Simulation summary

Q: What does DFT-PBE give for Ge3Si8P in P1 (middle pair)?
A: The shortest P···P pair distance d$_{min}$ is 3.757 angstrom.

Task: estimate the DFT (r2SCAN) result for Hg$_{9}$Zn$_{9}$P$_{2}$S$_{16}$ in Cm, monoclinic (intermediate pair).
Answer: shortest P···P pair distance d$_{min}$ 4.281 angstrom

Task: estimate the DFT (r2SCAN) result for Hf9Si9C16P2 in Cm (close pair).
Answer: shortest P···P pair distance d$_{min}$ 3.284 angstrom

Q: What does DFT (r2SCAN) give for Mo$_{9}$B$_{5}$P in Cmmm, orthorhombic (near configuration)?
A: The shortest P···P pair distance d$_{min}$ is 2.333 angstrom.

Task: estimate the DFT-PBEsol result for Si$_{7}$P in R$\bar{3}$m, rhombohedral (near configuration).
Answer: shortest P···P pair distance d$_{min}$ 2.619 angstrom